Simulation summary

[r2SCAN+rVV10] Co2NiSi6 (100) (No. 139), 7.5 Å thin film (remark: doubtful: the cell's symmetry or starting geometry may have kept it from a lower structure): electronic DOS in a window of about ±0.2 eV centered on the Fermi energy = 0.508 states/eV per atom
[PBEsol] HfN2Zr (11-20) (No. 187), 9.4 Å thin film: electronic DOS in a window of about ±0.2 eV centered on the Fermi energy = 0.510 states/eV per atom
[r2SCAN] C2TaY (No. 166): electronic DOS in a window of about ±0.2 eV centered on the Fermi energy = 0.148 states/eV per atom
[PBE+D3(BJ)] 2H-niobium disulfide: electronic DOS in a window of about ±0.2 eV centered on the Fermi energy = 0.865 states/eV per atom
[PBEsol] AlAs, (001) film, about 8 Å thick, with In for the outermost Al: electronic DOS in a window of about ±0.2 eV centered on the Fermi energy = 0.406 states/eV per atom
[PBE] GeSiTi (010) (No. 43), 8.6 Å thin film: electronic DOS in a window of about ±0.2 eV centered on the Fermi energy = 0.852 states/eV per atom
[r2SCAN] HfSe4Zr (11-20) (No. 166), 9.9 Å thin film: electronic DOS in a window of about ±0.2 eV centered on the Fermi energy = 0.104 states/eV per atom
[PBEsol] NiRuSi4 (No. 123): electronic DOS in a window of about ±0.2 eV centered on the Fermi energy = 0.354 states/eV per atom, G_Hill = 48.74 GPa, isotropic Young's modulus in the Voigt–Reuss–Hill (VRH) scheme = 133.4 GPa, c11 = 223.1 GPa, c12 = 120.6 GPa, c13 = 155.2 GPa
[PBE] Li, (110) film, about 10 Å thick: electronic DOS in a window of about ±0.2 eV centered on the Fermi energy = 0.514 states/eV per atom
[LDA] FeMn2Sn (No. 40): electronic DOS in a window of about ±0.2 eV centered on the Fermi energy = 0.850 states/eV per atom, spin polarisation in the vicinity of the Fermi level = 29.01 %, largest local spin magnetic moment μ_spin = 1.666 μ_B
[PBE] NbSi4Ti (010) (No. 38), 5.3 Å thin film: electronic DOS in a window of about ±0.2 eV centered on the Fermi energy = 0.650 states/eV per atom
[r2SCAN] Fe5Co (Cmmm), (010) surface, 6.0 Å film: electronic DOS in a window of about ±0.2 eV centered on the Fermi energy = 0.784 states/eV per atom, spin polarisation in the vicinity of the Fermi level = -64.04 %, largest local spin magnetic moment μ_spin = 3.004 μ_B